DFT results

| formula | system | theory | remark | elastic constant C44 [GPa] | elastic constant C55 [GPa] | elastic constant C66 [GPa] |
|---|---|---|---|---|---|---|
| Al,Cl-codoped polar orthorhombic Hf0.5Zr0.5O2 (Pca2₁) with Al on 6.25% of cation sites and Cl on 3.12% of anion sites | cell and ions relaxed to zero stress, single Hf15Zr15Al2O62Cl2 SQS cell, single-domain state, 1 along the long axis, 3 along P measured from the fluorite phase | r2SCAN+rVV10 | not checked against measurements | 87 | 67 | 110 |
| Y–Gd co-doped polar o-phase ZrO2 (Pca2_1) with Y on 3.12% and Gd on 3.12% of cation sites, compensated by vacancies on 1.56% of O sites | cell and ions relaxed to zero stress, single Zr30YGdO63 SQS cell, single-domain state, 1 along the long axis, 3 along P measured from the fluorite phase | DFT (r2SCAN) | not checked against measurements | 80 | 72 | 106 |